Calculated properties

the gas-phase ion-pair formation e⁻ + SnCl4(py) → SnCl3(py)⁺ + Cl⁻ + e⁻, py: pyridine
functional: B2GP-PLYP-D3(BJ)//ωB97X-D3(BJ)
remark: not checked against measurements
0 K thermochemical threshold energy: 6.20 eV

the gas-phase dissociative ionization e⁻ + Ta(SiMe3)F4 → TaF4 + SiMe3⁺ + 2 e⁻
functional: ωB97M-V//ωB97X-D3(BJ)
remark: not checked against measurements
0 K thermochemical threshold energy: 8.61 eV

gas-phase dissociative electron attachment e⁻ + SiH3(Me-amd) → SiH3 + Me-amd⁻, Me-amd: N,N'-dimethylacetamidinato
functional: CCSD(T)//ωB97X-D3(BJ)
remark: not checked against measurements
0 K thermochemical threshold energy: 2.18 eV

gas-phase dissociative ionization e⁻ + SiH3Me → SiH3 + CH3⁺ + 2 e⁻
functional: CCSD(T)//ωB97X-D3(BJ)
remark: not checked against measurements
0 K thermochemical threshold energy: 13.54 eV

gas-phase electron-impact dissociative ionization e + ZrCl2(NH2) → ZrCl2⁺ + NH2 + 2e
functional: r²SCAN-D4//ωB97X-D3(BJ)
remark: not checked against measurements
0 K thermochemical threshold energy: 11.62 eV

the gas-phase dissociative ionization e⁻ + CHFBrI → CFBrI⁺ + H + 2 e⁻
functional: r²SCAN-D4//ωB97X-D3(BJ)
0 K thermochemical threshold energy: 11.65 eV

the gas-phase ion-pair formation e⁻ + ZnCpEt → ZnCp⁻ + C2H5⁺ + e⁻
functional: B2GP-PLYP-D3(BJ)//ωB97X-D3(BJ)
remark: not checked against measurements
0 K thermochemical threshold energy: 8.96 eV

F-atom loss on electron ionization of gaseous RuF3Cl (products: RuF2Cl⁺ + F + 2 e⁻)
functional: B2GP-PLYP-D3(BJ)//ωB97X-D3(BJ)
remark: not checked against measurements; a ground state's spin is unsure
0 K thermochemical threshold energy: 13.29 eV

H⁻ formation from gaseous CoH(CO) by electron-induced ion-pair dissociation, leaving Co(CO)⁺
functional: B2GP-PLYP-D3(BJ)//ωB97X-D3(BJ)
remark: not checked against measurements
0 K thermochemical threshold energy: 9.34 eV

I⁻ formation from gaseous AlI2 by electron-induced ion-pair dissociation, leaving AlI⁺
functional: B2GP-PLYP-D3(BJ)//ωB97X-D3(BJ)
remark: not checked against measurements
0 K thermochemical threshold energy: 7.41 eV

the gas-phase dissociative ionization e⁻ + AlHBr → AlH + Br⁺ + 2 e⁻
functional: PBE0-D3(BJ)//ωB97X-D3(BJ)
remark: not checked against measurements
0 K thermochemical threshold energy: 14.87 eV

O2CH⁻ + H dissociation channel of electron attachment to an isolated HCOOH molecule, parent molecule: formic acid
functional: CCSD(T)//ωB97X-D3(BJ)
remark: not checked against measurements
0 K thermochemical threshold energy: 1.25 eV

gas-phase dissociative ionization e⁻ + tBu-amd → (CH3)3CNCNC(CH3)3⁺ + CH3 + 2 e⁻, parent molecule: the neutral radical of the N,N'-di-tert-butylacetamidinato ligand
functional: ωB97M-V//ωB97X-D3(BJ)
remark: not checked against measurements
0 K thermochemical threshold energy: 8.87 eV

process (CF3)2CHOH(g) + e⁻ → CF3CH(O)CF3⁺(g, rearranged) + H(g) + 2e⁻, parent molecule: hexafluoroisopropanol
functional: CCSD(T)//ωB97X-D3(BJ)
0 K thermochemical threshold energy: 12.84 eV

the gas-phase dissociative ionization e⁻ + GaMe2(OiPr) → GaMe(OiPr)⁺ + CH3 + 2 e⁻
functional: ωB97M-V//ωB97X-D3(BJ)
remark: not checked against measurements
0 K thermochemical threshold energy: 9.53 eV

gas-phase electron-impact dissociative ionization e + Mo(CO)(NH3) → Mo(CO)⁺ + NH3 + 2e
functional: ωB97M-V//ωB97X-D3(BJ)
remark: not checked against measurements
0 K thermochemical threshold energy: 7.24 eV

gas-phase dissociative ionization e⁻ + Ga(Me-amd) → Ga⁺ + Me-amd + 2 e⁻, Me-amd: N,N'-dimethylacetamidinato
functional: r²SCAN-D4//ωB97X-D3(BJ)
remark: not checked against measurements
0 K thermochemical threshold energy: 9.70 eV

dissociative electron attachment to gas-phase CrO(OH) forming OH⁻ and CrO
functional: ωB97M-V//ωB97X-D3(BJ)
remark: not checked against measurements
0 K thermochemical threshold energy: 2.82 eV

the gas-phase dissociative ionization e⁻ + NEtMe2 → NEtMe⁺ (rearranged) + CH3 + 2 e⁻, parent molecule: ethyldimethylamine
functional: ωB97M-V//ωB97X-D3(BJ)
0 K thermochemical threshold energy: 8.43 eV

gas-phase dissociative ionization e⁻ + TaCl4(NEt2) → TaCl3(NEt2) + Cl⁺ + 2 e⁻
functional: r²SCAN-D4//ωB97X-D3(BJ)
remark: not checked against measurements
0 K thermochemical threshold energy: 16.91 eV

gas-phase electron-impact dissociative ionization SnHBr + e⁻ → H⁺ + SnBr + 2e⁻
functional: CCSD(T)//ωB97X-D3(BJ)
remark: not checked against measurements
0 K thermochemical threshold energy: 16.10 eV

gas-phase electron-impact dissociative ionization CH3 + e⁻ → H⁺ + CH2 + 2e⁻
functional: PBE0-D3(BJ)//ωB97X-D3(BJ)
remark: not checked against measurements
0 K thermochemical threshold energy: 18.26 eV

the gas-phase dissociative electron attachment e⁻ + In(SiH3) → In⁻ + SiH3
functional: PBE0-D3(BJ)//ωB97X-D3(BJ)
remark: not checked against measurements; an atom's spin-orbit lowering may be too small
0 K thermochemical threshold energy: 1.65 eV

O⁻ formation from gaseous NbO2Br by electron-induced ion-pair dissociation, leaving NbOBr⁺
functional: r²SCAN-D4//ωB97X-D3(BJ)
remark: not checked against measurements
0 K thermochemical threshold energy: 13.13 eV

gas-phase dissociative electron attachment e⁻ + OMCTS → C7H21O4Si4 (SMILES C[Si]1O[Si](C)(C)O[Si](C)(C)O[Si](C)(C)O1) + CH3⁻, parent molecule: octamethylcyclotetrasiloxane
functional: ωB97M-V//ωB97X-D3(BJ)
remark: not checked against measurements
0 K thermochemical threshold energy: 4.15 eV

gas-phase dissociative ionization e⁻ + GeH(NMe2)2 → Ge(NMe2)2⁺ + H + 2 e⁻
functional: ωB97M-V//ωB97X-D3(BJ)
remark: not checked against measurements
0 K thermochemical threshold energy: 8.62 eV

gas-phase dissociative electron attachment e⁻ + SiH3(CH2SiMe3) → SiH2(CH2SiMe3)⁻ + H
functional: PBE0-D3(BJ)//ωB97X-D3(BJ)
remark: not checked against measurements
0 K thermochemical threshold energy: 2.51 eV

the gas-phase dissociative ionization e⁻ + AsH2(OH) → AsH(OH)⁺ + H + 2 e⁻
functional: CCSD(T)//ωB97X-D3(BJ)
remark: not checked against measurements
0 K thermochemical threshold energy: 11.21 eV

dissociative electron attachment to gas-phase TaO(NH2)3 forming NH2⁻ and TaO(NH2)2
functional: CCSD(T)//ωB97X-D3(BJ)
remark: not checked against measurements
0 K thermochemical threshold energy: 3.69 eV

the gas-phase dissociative electron attachment e⁻ + Hthd → (CH3)3CC(OH)CHCO + tBu⁻, parent molecule: 2,2,6,6-tetramethyl-3,5-heptanedione (enol)
functional: r²SCAN-D4//ωB97X-D3(BJ)
remark: not checked against measurements
0 K thermochemical threshold energy: 3.46 eV

the gas-phase dissociative electron attachment e⁻ + Mo(cod)(CO)3 → Mo(cod)(CO)2⁻ + CO, cod: 1,5-cyclooctadiene
functional: PBE0-D3(BJ)//ωB97X-D3(BJ)
remark: not checked against measurements
0 K thermochemical threshold energy: 0.93 eV

reaction Ru(CO)2(NH3)(g) + e⁻ → Ru(CO)2⁻(g) + NH3⁺(g) + e⁻
functional: ωB97M-V//ωB97X-D3(BJ)
remark: not checked against measurements
0 K thermochemical threshold energy: 10.31 eV